Simulation summary

Pd4Ni2Si3 (Amm2)
functional: r2SCAN+rVV10
E_f: -0.6 eV atom⁻¹

Hg2Zn2S3Se (Pm)
functional: PET-OMAD-S+D3(BJ) (machine-learned potential)
E_f: -0.5 eV atom⁻¹

Al6N5P (Cm)
functional: DFT (PBE)
remark: doubtful: it includes the strain energy of another functional's geometry
E_f: -1.1 eV atom⁻¹

InBAsSb (Pmm2)
functional: PET-OMat-S (machine-learned potential)
E_f: 0.2 eV atom⁻¹

HfNb3O8 (Cm)
functional: DFT (PBEsol)
E_f: -2.8 eV atom⁻¹

Ca2In2O5 (I4/mmm)
functional: DFT (PBEsol)
E_f: -1.7 eV atom⁻¹

GeSc2Te4 (R-3m)
functional: PET-MAD-S 1.6 (machine-learned potential)
E_f: -0.4 eV atom⁻¹

Pt3Se2Te4 (C2/m), ordered, space group C2/m, 50% unlike pairs
functional: r2SCAN+D3(BJ)
E_f: -0.4 eV atom⁻¹